Simulation summary

Q: What does MACE-MPA-0 (machine-learned potential) give for VSnTe4 [P-3m1] (remark: doubtful: it includes the strain energy of another functional's geometry)?
A: The heat of formation is -0.1 eV/atom.